LAK on r²SCAN geometries gives an O atom (bonded to 3 In and 1 Zn at 2.05 to 2.19 Å) in amorphous In-Ga-Zn oxide (In:Ga:Zn = 4:1:1) (defect-free, quenched sample 3) (remark: such values missed their lab check; a learned potential made the glass) a ¹⁷O QCC (C_Q) of -2.52 MHz.